Relaxed structures from a DFT study of interstitial N at the Si core of the 90° Shockley partial in SiC (F-43m)

They can include metastable forms and reference structures, such as a clean host or a free molecule. Learned potentials proposed many of the starting structures, and made any amorphous part.

The defect in the dipole's cell (C288NSi288, charge -3), relaxed in r2SCAN:
577
Lattice="15.0888 -15.1411 0.0158 16.9147 15.1411 -0.0209 0 0 12.3218" pbc="T T T"
C 8.443 -7.876 0.017
C 15.647 -5.37 0.004
C 20.923 -5.387 0.006
Si 22.692 -4.788 0.022
Si 6.596 -4.688 0.018
Si 17.432 -4.736 0.003
C 22.748 -2.902 0.024
C 27.832 -2.919 0.005
C 6.511 -2.804 0.024
C 17.546 -2.85 -0.001
C 2.59 -0.313 0.018
C 14.329 -0.314 -0.003
Si 6.045 0.339 0.029
C 16.301 2.212 -0.004
C 27.265 2.16 0.004
Si 18.096 2.841 -0.007
Si 29.04 2.833 -0.009
Si 12.847 2.897 0
C 18.164 4.736 0
C 23.554 4.688 0.028
C 12.877 4.766 0.006
Si 25.353 5.34 0.004
Si 14.639 5.374 0.002
Si 19.957 5.356 0.004
C 9.337 7.239 -0.003
C 14.634 7.254 0.005
C 19.966 7.255 0.002
Si 11.1 7.848 0.019
Si 16.397 7.883 -0.002
Si 21.756 7.893 0.008
C 11.073 9.712 0.046
C 16.347 9.77 -0.007
C 21.721 9.792 -0.002
Si 12.817 10.352 0.004
Si 18.108 10.405 -0.012
Si 10.948 0.5 0.133
Si 23.543 2.762 0.064
Si 24.514 -2.324 0.17
C 25.054 -0.499 0.603
Si 8.865 0.514 1.178
C 26.587 -0.494 1.315
C 9.489 -2.708 1.448
C 13.048 -12.936 1.544
Si 14.813 -12.297 1.547
C 14.737 -10.409 1.547
C 20.035 -10.389 1.531
Si 11.131 -9.797 1.55
Si 16.507 -9.776 1.546
C 11.131 -7.883 1.546
C 16.491 -7.891 1.544
C 21.774 -7.892 1.538
Si 18.261 -7.256 1.543
Si 12.931 -7.25 1.547
C 12.972 -5.353 1.546
C 18.291 -5.376 1.543
Si 20.062 -4.755 1.546
Si 14.778 -4.729 1.544
Si 9.38 -4.635 1.523
C 20.15 -2.872 1.539
C 3.702 -2.837 1.515
C 14.897 -2.839 1.545
Si 5.462 -2.183 1.534
Si 16.708 -2.205 1.539
Si 11.395 -2.14 1.514
C 22.176 -0.381 1.49
C 16.959 -0.319 1.525
Si 18.774 0.311 1.496
Si 30.166 0.312 1.508
C 3.256 2.219 1.529
C 13.678 2.228 1.541
C 18.976 2.202 1.528
C 8.477 2.323 1.466
Si 15.451 2.849 1.539
Si 20.802 2.807 1.532
Si 4.997 2.867 1.532
Si 10.226 2.952 1.527
C 15.508 4.738 1.542
C 20.854 4.713 1.542
C 26.246 4.671 1.538
C 10.23 4.801 1.538
Si 6.698 5.387 1.511
Si 11.999 5.381 1.545
Si 17.283 5.364 1.54
C 17.285 7.255 1.54
Si 13.746 7.87 1.547
Si 19.062 7.883 1.539
C 13.703 9.748 1.547
C 19.01 9.774 1.532
Si 15.449 10.392 1.534
Si 20.783 10.42 1.529
C 15.348 12.278 1.52
Si 17.083 12.926 1.517
C 16.875 14.819 1.514
Si 23.541 -7.299 1.551
Si 7.548 -7.218 1.559
C 23.536 -5.449 1.559
C 7.549 -5.284 1.554
Si 25.282 -4.84 1.624
Si 21.919 -2.271 1.554
Si 26.955 -2.33 1.553
C 5.272 -0.293 1.584
C 11.814 -0.279 1.582
Si 3.466 0.331 1.556
Si 13.549 0.334 1.554
Si 26.266 2.734 1.551
Si 22.658 5.336 1.567
C 11.988 7.245 1.556
C 22.667 7.259 1.55
C 25.256 -2.996 1.713
C 24.385 2.112 1.655
Si 23.918 0.236 1.867
C 9.274 -0.148 2.918
Si 8.859 -1.931 3.019
C 29.27 -0.337 3.009
Si 21.342 0.271 3.019
Si 27.396 0.267 2.962
Si 7.579 2.911 3.019
C 7.582 4.782 3.042
C 15.711 -12.931 3.086
Si 17.468 -12.296 3.088
C 12.05 -10.421 3.087
C 17.396 -10.411 3.085
Si 13.834 -9.781 3.086
Si 19.155 -9.776 3.079
C 8.445 -7.877 3.095
C 13.823 -7.889 3.085
C 19.131 -7.9 3.082
Si 15.608 -7.257 3.084
Si 20.892 -7.281 3.08
Si 10.24 -7.221 3.083
C 15.648 -5.37 3.084
C 20.9 -5.422 3.085
C 10.269 -5.297 3.071
Si 22.662 -4.847 3.092
Si 6.588 -4.664 3.093
Si 12.093 -4.697 3.086
Si 17.432 -4.736 3.082
C 22.673 -3.02 3.089
C 17.543 -2.852 3.08
C 27.835 -2.905 3.101
C 6.233 -2.805 3.103
C 12.2 -2.798 3.095
Si 2.815 -2.211 3.086
Si 14.053 -2.189 3.09
Si 19.326 -2.223 3.077
N 7.2 -1.705 3.076
C 2.605 -0.317 3.083
C 14.333 -0.308 3.112
C 19.557 -0.335 3.056
Si 0.815 0.318 3.068
Si 16.131 0.319 3.086
Si 10.983 0.415 3.099
C 16.307 2.212 3.079
C 21.667 2.16 3.096
C 27.24 2.165 3.063
C 5.841 2.264 3.056
C 11.073 2.287 3.065
Si 18.101 2.838 3.073
Si 29.029 2.822 3.059
Si 12.833 2.876 3.079
C 18.166 4.732 3.078
C 23.551 4.688 3.127
C 12.868 4.752 3.084
Si 25.353 5.337 3.085
Si 9.343 5.39 3.075
Si 14.634 5.367 3.083
Si 19.959 5.353 3.082
C 9.335 7.247 3.083
C 14.629 7.247 3.085
C 19.964 7.253 3.079
Si 11.103 7.843 3.102
Si 16.393 7.879 3.08
Si 21.752 7.896 3.084
C 11.082 9.697 3.129
C 16.342 9.766 3.076
C 21.709 9.8 3.075
Si 12.816 10.355 3.093
Si 18.102 10.399 3.072
C 17.98 12.287 3.062
Si 14.45 12.915 3.054
Si 6.142 0.302 3.187
Si 23.533 2.764 3.184
Si 24.35 -2.348 3.266
C 23.849 -0.515 3.729
Si 8.167 0.52 4.262
C 22.31 -0.501 4.404
C 26.731 -0.381 4.547
C 13.034 -12.939 4.621
Si 14.808 -12.302 4.625
C 14.734 -10.413 4.627
C 20.037 -10.392 4.622
Si 11.149 -9.775 4.629
Si 16.506 -9.779 4.624
C 11.141 -7.871 4.623
C 16.488 -7.894 4.625
C 21.776 -7.891 4.62
Si 18.258 -7.261 4.621
Si 23.542 -7.289 4.638
Si 7.547 -7.219 4.635
Si 12.936 -7.245 4.624
C 12.977 -5.352 4.622
C 18.287 -5.382 4.624
C 23.538 -5.432 4.645
C 7.55 -5.29 4.625
Si 20.056 -4.768 4.622
Si 14.781 -4.729 4.625
Si 9.378 -4.639 4.611
C 20.136 -2.895 4.62
C 14.903 -2.844 4.626
C 9.482 -2.714 4.622
Si 21.901 -2.327 4.611
Si 26.949 -2.273 4.631
Si 16.71 -2.205 4.622
C 16.961 -0.32 4.623
Si 3.434 0.322 4.63
Si 18.754 0.314 4.605
Si 30.146 0.309 4.569
C 3.258 2.215 4.615
C 13.667 2.228 4.624
C 18.965 2.206 4.618
C 8.472 2.336 4.56
Si 15.448 2.845 4.62
Si 20.783 2.822 4.622
Si 26.335 2.812 4.636
Si 5.002 2.863 4.59
Si 10.219 2.913 4.602
C 15.505 4.735 4.622
C 20.847 4.723 4.627
C 26.28 4.715 4.621
C 10.228 4.778 4.611
Si 22.651 5.347 4.647
Si 6.701 5.384 4.591
Si 11.995 5.373 4.627
Si 17.283 5.36 4.62
C 11.987 7.239 4.639
C 17.283 7.25 4.62
C 22.664 7.264 4.628
Si 13.746 7.865 4.627
Si 19.06 7.877 4.619
C 13.705 9.74 4.628
C 19.005 9.764 4.615
Si 15.449 10.393 4.616
Si 20.776 10.407 4.619
C 15.347 12.284 4.603
Si 17.084 12.928 4.604
C 16.876 14.822 4.582
Si 25.292 -4.829 4.684
C 25.27 -2.977 4.739
C 3.681 -2.86 4.663
Si 5.423 -2.201 4.662
Si 11.354 -2.144 4.664
C 5.167 -0.33 4.669
C 11.643 -0.255 4.703
Si 13.484 0.341 4.655
C 24.557 2.144 4.74
Si 24.985 0.262 4.952
C 7.851 -0.275 5.976
Si 21.516 0.261 6.05
C 10.273 -5.322 6.148
C 6.512 -2.803 6.146
Si 8.322 -2.121 6.055
C 19.648 -0.339 6.103
C 29.353 -0.339 6.125
Si 6.069 0.338 6.15
Si 27.561 0.266 6.08
C 5.888 2.237 6.134
C 21.698 2.161 6.138
Si 7.604 2.924 6.1
C 7.583 4.785 6.13
Si 9.348 5.384 6.149
Si 14.455 12.907 6.144
C 15.709 -12.929 6.167
Si 17.466 -12.294 6.164
C 12.053 -10.414 6.17
C 17.397 -10.406 6.164
Si 13.837 -9.777 6.168
Si 19.155 -9.76 6.154
C 8.444 -7.876 6.176
C 13.823 -7.885 6.166
C 19.138 -7.883 6.16
Si 15.608 -7.255 6.166
Si 20.904 -7.261 6.16
Si 10.241 -7.231 6.163
C 15.647 -5.37 6.166
C 20.923 -5.387 6.166
Si 22.692 -4.788 6.183
Si 6.598 -4.688 6.163
Si 12.098 -4.71 6.164
Si 17.432 -4.736 6.164
C 22.748 -2.902 6.184
C 27.832 -2.918 6.168
C 12.229 -2.823 6.172
C 17.546 -2.85 6.163
Si 2.819 -2.204 6.188
Si 14.058 -2.2 6.17
Si 19.337 -2.22 6.153
C 2.611 -0.312 6.185
C 14.328 -0.315 6.172
Si 0.809 0.32 6.16
Si 16.119 0.321 6.157
C 16.3 2.212 6.162
C 27.265 2.16 6.165
C 11.092 2.349 6.158
Si 18.096 2.841 6.157
Si 23.543 2.762 6.225
Si 29.041 2.833 6.153
Si 12.845 2.896 6.163
C 18.164 4.735 6.162
C 23.553 4.688 6.189
C 12.877 4.765 6.167
Si 25.352 5.34 6.165
Si 14.639 5.373 6.164
Si 19.957 5.355 6.165
C 9.338 7.24 6.159
C 14.634 7.253 6.167
C 19.966 7.255 6.162
Si 11.101 7.849 6.181
Si 16.397 7.883 6.161
Si 21.756 7.892 6.166
C 11.074 9.713 6.209
C 16.347 9.771 6.158
C 21.722 9.792 6.154
Si 12.817 10.353 6.167
Si 18.108 10.405 6.156
C 17.983 12.295 6.16
Si 24.513 -2.324 6.33
Si 10.941 0.499 6.3
C 25.053 -0.498 6.764
Si 8.834 0.5 7.337
C 26.586 -0.493 7.475
C 9.408 -2.732 7.603
C 8.464 2.317 7.631
C 13.05 -12.935 7.705
Si 14.815 -12.296 7.707
C 14.739 -10.409 7.707
C 20.036 -10.38 7.688
Si 11.13 -9.797 7.711
Si 16.509 -9.776 7.705
C 11.129 -7.884 7.707
C 16.492 -7.892 7.704
C 21.774 -7.888 7.699
Si 12.93 -7.251 7.709
Si 18.262 -7.258 7.702
Si 23.542 -7.297 7.712
Si 7.545 -7.223 7.717
C 12.969 -5.355 7.709
C 18.292 -5.377 7.703
C 23.536 -5.448 7.72
C 7.547 -5.294 7.705
Si 20.062 -4.755 7.706
Si 9.369 -4.653 7.667
Si 14.777 -4.731 7.707
C 20.151 -2.873 7.7
C 3.811 -2.813 7.715
C 14.896 -2.843 7.713
Si 21.919 -2.271 7.714
Si 26.953 -2.33 7.714
Si 11.348 -2.151 7.686
Si 16.707 -2.207 7.703
Si 5.609 -2.145 7.721
C 22.176 -0.381 7.651
C 16.959 -0.321 7.689
Si 3.487 0.335 7.715
Si 13.526 0.325 7.723
Si 18.774 0.311 7.659
Si 30.168 0.313 7.67
C 3.266 2.222 7.688
C 13.667 2.22 7.705
C 18.976 2.202 7.69
Si 26.265 2.734 7.712
Si 15.444 2.846 7.703
Si 20.802 2.807 7.694
Si 4.995 2.888 7.666
Si 10.215 2.943 7.688
C 15.506 4.737 7.704
C 20.855 4.714 7.704
C 26.245 4.671 7.699
C 10.226 4.795 7.7
Si 22.658 5.336 7.728
Si 6.7 5.394 7.668
Si 11.996 5.376 7.706
Si 17.284 5.366 7.702
C 11.987 7.242 7.718
C 17.291 7.26 7.701
C 22.668 7.257 7.709
Si 13.746 7.869 7.708
Si 19.071 7.891 7.7
C 13.704 9.747 7.71
C 19.032 9.789 7.695
Si 15.451 10.393 7.698
Si 20.816 10.433 7.694
C 15.348 12.279 7.689
Si 17.083 12.929 7.689
C 16.879 14.821 7.676
Si 25.282 -4.839 7.786
C 5.342 -0.26 7.763
C 11.779 -0.297 7.754
C 24.385 2.112 7.816
C 25.254 -2.996 7.874
Si 23.918 0.236 8.028
C 9.111 -0.277 9.068
Si 27.395 0.267 9.122
C 15.716 -12.928 9.246
Si 17.471 -12.292 9.249
C 12.049 -10.42 9.248
C 17.397 -10.409 9.245
Si 13.835 -9.781 9.246
Si 19.154 -9.77 9.239
C 13.823 -7.89 9.246
C 19.132 -7.897 9.242
Si 15.608 -7.259 9.245
Si 20.893 -7.278 9.241
Si 10.237 -7.222 9.245
C 15.648 -5.373 9.245
C 20.9 -5.42 9.246
C 10.257 -5.299 9.233
Si 12.083 -4.703 9.247
Si 17.433 -4.738 9.243
C 17.546 -2.855 9.241
Si 2.859 -2.2 9.247
Si 19.327 -2.224 9.238
Si 8.61 -2.106 9.184
C 2.62 -0.309 9.241
C 19.559 -0.336 9.217
C 29.268 -0.336 9.168
Si 0.819 0.321 9.227
Si 16.125 0.318 9.246
Si 21.343 0.271 9.18
C 11.031 2.238 9.224
C 16.304 2.211 9.239
C 27.24 2.165 9.224
C 5.832 2.342 9.226
Si 12.807 2.85 9.239
Si 18.101 2.84 9.234
Si 29.029 2.823 9.219
Si 7.59 2.938 9.177
C 12.855 4.734 9.245
C 18.169 4.737 9.239
C 7.584 4.796 9.204
Si 25.352 5.335 9.246
Si 9.346 5.394 9.235
Si 14.627 5.359 9.243
Si 19.964 5.36 9.243
C 9.336 7.249 9.244
C 14.629 7.244 9.246
C 19.978 7.268 9.24
Si 16.396 7.88 9.241
Si 21.772 7.909 9.245
C 16.352 9.77 9.237
C 21.758 9.832 9.236
Si 18.117 10.407 9.233
C 18.011 12.297 9.223
Si 14.444 12.916 9.215
C 8.442 -7.879 9.256
Si 22.662 -4.846 9.253
Si 6.653 -4.634 9.253
C 22.672 -3.02 9.25
C 27.832 -2.905 9.262
C 12.173 -2.807 9.257
C 6.64 -2.672 9.251
Si 14.039 -2.194 9.252
C 14.322 -0.313 9.273
Si 10.888 0.345 9.256
C 21.668 2.16 9.257
Si 23.533 2.764 9.345
C 23.551 4.687 9.288
Si 11.103 7.843 9.263
C 11.082 9.697 9.29
Si 12.815 10.355 9.254
Si 24.349 -2.347 9.427
Si 6.024 0.489 9.372
C 23.849 -0.514 9.89
Si 8.118 0.501 10.429
C 22.311 -0.501 10.566
C 26.73 -0.38 10.707
Si 30.144 0.31 10.726
C 8.449 2.316 10.714
C 16.874 14.823 10.736
C 13.034 -12.938 10.78
Si 14.807 -12.301 10.785
C 14.734 -10.412 10.787
C 20.033 -10.374 10.79
Si 11.148 -9.775 10.79
Si 16.506 -9.778 10.786
C 11.139 -7.871 10.784
C 16.488 -7.894 10.785
C 21.776 -7.886 10.782
Si 18.258 -7.261 10.784
Si 23.543 -7.287 10.799
Si 7.545 -7.224 10.799
Si 12.935 -7.246 10.784
C 12.974 -5.355 10.782
C 18.287 -5.383 10.785
C 23.538 -5.431 10.806
C 7.547 -5.297 10.796
Si 20.056 -4.768 10.784
Si 25.291 -4.829 10.845
Si 9.365 -4.655 10.788
Si 14.78 -4.731 10.784
C 20.137 -2.895 10.782
C 3.792 -2.831 10.782
C 14.903 -2.847 10.781
C 9.4 -2.73 10.794
Si 21.901 -2.327 10.773
Si 26.947 -2.273 10.792
Si 11.308 -2.152 10.816
Si 16.71 -2.207 10.778
Si 5.572 -2.149 10.792
C 5.164 -0.287 10.836
C 16.962 -0.322 10.78
Si 3.418 0.328 10.804
Si 13.464 0.335 10.806
Si 18.755 0.314 10.763
C 3.257 2.223 10.78
C 13.657 2.221 10.781
C 18.965 2.207 10.777
Si 15.442 2.843 10.778
Si 20.783 2.823 10.781
Si 26.335 2.812 10.797
Si 4.988 2.896 10.782
Si 10.207 2.897 10.762
C 15.504 4.735 10.782
C 20.848 4.724 10.787
C 26.279 4.715 10.782
C 10.221 4.765 10.771
Si 22.651 5.347 10.808
Si 6.701 5.392 10.756
Si 11.99 5.365 10.788
Si 17.284 5.363 10.78
C 11.985 7.234 10.799
C 17.29 7.256 10.78
C 22.665 7.264 10.791
Si 13.745 7.863 10.787
Si 19.07 7.887 10.78
C 13.706 9.739 10.787
C 19.028 9.781 10.774
Si 15.45 10.394 10.774
Si 20.809 10.424 10.775
C 15.346 12.284 10.756
Si 17.083 12.93 10.753
C 25.269 -2.976 10.901
C 11.606 -0.269 10.853
C 24.557 2.144 10.901
Si 24.985 0.262 11.113
C 7.833 -0.275 12.154
Si 21.516 0.261 12.21
Si 27.561 0.266 12.24
C 15.704 -12.929 12.327
Si 17.461 -12.292 12.332
C 12.053 -10.414 12.33
C 17.395 -10.404 12.327
Si 13.836 -9.777 12.329
Si 19.152 -9.757 12.326
C 13.823 -7.885 12.327
C 19.137 -7.881 12.325
Si 15.609 -7.256 12.327
Si 20.903 -7.261 12.324
Si 10.241 -7.23 12.326
C 10.273 -5.319 12.317
Si 12.099 -4.709 12.323
C 12.23 -2.821 12.313
Si 2.816 -2.202 12.312
Si 14.059 -2.199 12.318
Si 19.338 -2.22 12.313
Si 8.32 -2.123 12.296
C 19.648 -0.339 12.263
C 29.353 -0.339 12.284
Si 0.798 0.319 12.318
Si 16.12 0.321 12.309
C 5.882 2.241 12.307
C 21.698 2.161 12.298
C 11.095 2.351 12.314
Si 7.598 2.922 12.269
C 7.582 4.782 12.29
Si 9.347 5.382 12.31
C 17.982 12.293 12.289
Si 14.455 12.907 12.3
